compound & case & theory & remark & bonded Si–C distance [Å] & shortest Si–Cl bond length [Å] & max. Si-Cl bond distance [Å] & vertical position with respect to the top non-H surface atom prior to adsorption [Å] \\
\hline
clean Mo(110) & Si atom (bonded to C and 3 Cl) of intact adsorbed Si(nPr)Cl3, coverage = 0.89/nm2 & r²SCAN+rVV10 & at best metastable, as a reacted form is lower & 1.84 & 2.04 & 2.08 & 3.7 \\